Simulation summary

- Ca2Cu6P5 (I4/mmm, no. 139), (001) biaxial strain, ε = -2%: GGA-PBE volume 14.9 Å³/atom
- B1 BaTe: DFT-LDA Poisson's ratio (Hill average) 0.271, longitudinal speed of sound in a polycrystal 3.425 km/s, transverse speed of sound in a polycrystal 1.919 km/s, elastic Debye temperature 185.0 K
- TiSnSe4, free-standing 2D crystal, under an in-plane biaxial strain of -0.75%: PET-OMat-S (machine-learned potential) energy relative to the unstrained cell 0.980 meV/atom, mean in-plane stress, positive in tension -0.526 N/m
- 2H-AlP: GFN1-xTB (tight binding) lowest optical phonon at the zone centre (negative if imaginary) 94.19 cm⁻¹